r2SCAN gives Zr₂BaLiF₁₁ in I4/m, #87 a mean Bader charge (Li) of 0.92 e, a mean Bader charge (Ba) of 1.79 e, a mean Bader charge (Zr) of 2.90 e and a mean Bader charge (F) of -0.77 e.

r2SCAN+rVV10 gives Pd₃Ta₃Te₁₄ in P2₁/m, #11 a mean Bader charge (Pd) of -0.21 e, a mean Bader charge (Ta) of 1.40 e and a mean Bader charge (Te) of -0.26 e.

r2SCAN predicts that Yb3AuIn3Ge2 in P-62m has a mean Bader charge (Yb) of 1.36 e, a mean Bader charge (Au) of -1.41 e, a mean Bader charge (In) of 0.04 e and a mean Bader charge (Ge) of -1.39 e.

r2SCAN predicts that FeMo₅Ta₆ in Immm, #71 has a mean Bader charge (Ta) of 0.61 e, a mean Bader charge (Mo) of -0.60 e and a mean Bader charge (Fe) of -0.71 e.

r2SCAN predicts that EuRb₂F₆ in P3̄m1, #164 has a mean Bader charge (Rb) of 0.92 e, a mean Bader charge (Eu) of 2.42 e and a mean Bader charge (F) of -0.71 e.

r2SCAN+U gives Fe₃Mn₃Te₂O₁₆ in P1, #1 a mean Bader charge (Mn) of 1.95 e, a mean Bader charge (Fe) of 1.94 e, a mean Bader charge (Te) of 3.41 e and a mean Bader charge (O) of -1.16 e.

r2SCAN predicts that Be₂PN₃ in Cmc2₁, #36 has a mean Bader charge (Be) of 1.73 e, a mean Bader charge (P) of 3.58 e and a mean Bader charge (N) of -2.34 e.

r2SCAN predicts that IrFe₃ in P6₃/mmc, #194 has a mean Bader charge (Fe) of 0.40 e and a mean Bader charge (Ir) of -1.20 e.

r2SCAN+rVV10 predicts that Y8GeTe4S3 in R-3m has a mean Bader charge (Y) of 1.68 e, a mean Bader charge (Ge) of -2.27 e, a mean Bader charge (Te) of -1.44 e and a mean Bader charge (S) of -1.80 e.

r2SCAN gives Ga₂MgLa₆ in Immm, #71 a mean Bader charge (La) of 0.71 e, a mean Bader charge (Mg) of -1.02 e and a mean Bader charge (Ga) of -1.62 e.

r2SCAN gives AgPd₂Ta in P4/mmm, #123 a mean Bader charge (Ta) of 1.13 e, a mean Bader charge (Pd) of -0.58 e and a mean Bader charge (Ag) of 0.03 e.

r2SCAN+rVV10 predicts that UPb₃Na₂Te₆ in C2/m, #12 has a mean Bader charge (Na) of 0.85 e, a mean Bader charge (Pb) of 0.80 e, a mean Bader charge (U) of 1.77 e and a mean Bader charge (Te) of -0.98 e.

r2SCAN gives InCu₄Ba₂Ge₃ in P4̄m2, #115 a mean Bader charge (Ba) of 1.22 e, a mean Bader charge (Cu) of -0.24 e, a mean Bader charge (In) of 0.10 e and a mean Bader charge (Ge) of -0.53 e.

r2SCAN gives Rh₄CaO₈ in R3̄m, #166 a mean Bader charge (Ca) of 1.64 e, a mean Bader charge (Rh) of 1.47 e and a mean Bader charge (O) of -0.94 e.

r2SCAN+rVV10 gives ZnK₂Rb₂Sb₂ in R3̄m, #166 a mean Bader charge (Rb) of 0.73 e, a mean Bader charge (K) of 0.76 e, a mean Bader charge (Zn) of -0.13 e and a mean Bader charge (Sb) of -1.42 e.

r2SCAN gives Ni₃La₂Si₂ in P2₁/c, #14 a mean Bader charge (La) of 1.44 e, a mean Bader charge (Ni) of -0.69 e and a mean Bader charge (Si) of -0.41 e.

r2SCAN gives VCa₅N₅ in Pbcm, #57 a mean Bader charge (Ca) of 1.43 e, a mean Bader charge (V) of 1.87 e and a mean Bader charge (N) of -1.81 e.

r2SCAN+rVV10 gives RbAuSeS2 in C2/c a mean Bader charge (Rb) of 0.83 e, a mean Bader charge (Au) of 0.07 e, a mean Bader charge (Se) of 0.06 e and a mean Bader charge (S) of -0.48 e.

r2SCAN gives Ag2Ga2Bi in P4/mbm a mean Bader charge (Ag) of -0.22 e, a mean Bader charge (Ga) of 0.18 e and a mean Bader charge (Bi) of 0.07 e.

r2SCAN gives Rh₄SrSi₄ in P4₂/nmc, #137 a mean Bader charge (Sr) of 1.41 e, a mean Bader charge (Rh) of -0.89 e and a mean Bader charge (Si) of 0.54 e.

r2SCAN gives PtNi₄Co₅ in P1, #1 a mean Bader charge (Co) of 0.19 e, a mean Bader charge (Ni) of -0.03 e and a mean Bader charge (Pt) of -0.82 e.

r2SCAN gives Rh₂MgY₆ in Immm, #71 a mean Bader charge (Y) of 1.03 e, a mean Bader charge (Mg) of -1.18 e and a mean Bader charge (Rh) of -2.51 e.

r2SCAN predicts that Au₄Y₃Si₄ in Immm, #71 has a mean Bader charge (Y) of 1.80 e, a mean Bader charge (Au) of -1.39 e and a mean Bader charge (Si) of 0.04 e.

r2SCAN gives NbBiSr₂O₆ in P4mm, #99 a mean Bader charge (Sr) of 1.65 e, a mean Bader charge (Bi) of 1.92 e, a mean Bader charge (Nb) of 2.75 e and a mean Bader charge (O) of -1.33 e.